Within r2SCAN+rVV10, Sc3Zr3FeBi2 in P-62m, no. 189 is found to have a formation energy of -0.4 eV/atom.

A (10-10) film of CoAuSn4 (about 8 Å thick ({211} on the underlying cubic axes), with In for the outermost Sn) was studied in HSE06, where its computed band gap equals 0.0 eV.

Within DSH, a neutral N vacancy (site 2 of 4) in InAlN2 in Pmn21 (32-atom cell) is found to have a computed gap between filled and empty levels of 0.000 eV.

Within LDA, a neutral C vacancy in Ge5Si2C in Cmm2 (32-atom cell, from the pure elements) (remark: doubtful: it includes the strain energy of another functional's geometry) is found to have a formation energy of -0.9 eV.

Within WC, Fe substituting for Ni in CaNi2Cu4 in I4/mmm (1 in 8) is found to have a density of states within about 0.4 eV of the Fermi level of 0.624 states/eV per atom, a spin polarisation near the Fermi level of -18.17 %, a net spin moment of the cell of 3.59 μB and a largest spin moment on one atom of 2.780 μB.

Hf3Nb3Pd4Al6 in Amm2 was studied in PBEsol, where its formation energy equals -0.4 eV/atom.

Within r2SCAN, a neutral Hf-on-Pd antisite defect (Hf_Pd) in Hf2PdNi3Al2 in P3m1, no. 156 (32-atom supercell, referenced to the pure elements) is found to have a formation energy of 3.0 eV.

Within r2SCAN, a (110)-oriented TaCu2Al surface in P4mm, no. 99 (9.9 Å thick film) is found to have a mean distance to the nearest neighbour of 2.523 Å, a distance between the film's outermost nuclei of 8.181 Å and a shortest distance between two atoms of 2.434 Å.

An isolated sheet of ZrSn4S10 in C2/m, no. 12 (1-layer) was studied in rVV10, where its hole mass (harmonic mean over directions) equals 0.383 m_e.

a (001)-oriented YCo4Sn6 surface in I-42m, no. 121 (9.3 Å thick film) was studied in PBEsol, where its surface energy equals 1.2 J/m2.

A neutral missing Sr atom (v_Sr) (12-fold site) in Sr3Pd4Sb4 in Immm, no. 71 (33-atom supercell, referenced to the pure elements) was studied in r2SCAN, where its formation energy equals 3.9 eV.

Within r2SCAN, a Cu dopant on a Rh site (Cu_Rh) (site 1 of 2) in Rh3Co13 in P-6m2, no. 187 (on 1 of 9 sublattice sites) is found to have a lattice constant a of 5.070 Å, a lattice constant c of 8.215 Å, a mean distance from the doped site to its 12 nearest neighbours of 2.523 Å and a change in volume per atom of -0.577 %.

Within r2SCAN, MnAlSi in P4/nmm, no. 129 (remark: doubtful) is found to have a formation energy of -0.3 eV/atom.

A neutral Y interstitial (Y_i) in Y8Ni in P-62m, no. 189 (27-atom supercell) was studied in r2SCAN, where its largest shift of a host atom equals 1.165 Å.

Within r2SCAN-L, neutral H at an interstitial site (H_i) in La2Pd3AlSi4 in P-4m2, no. 115 (40-atom supercell, referenced to the pure elements) (remark: doubtful: it includes the strain energy of another functional's geometry) is found to have a formation energy of 0.5 eV.

A (001)-cut slab of Rh (about 9 Å thick, with nickel in place of the outermost rhodium) was studied in PBEsol, where its work function equals 4.8 eV.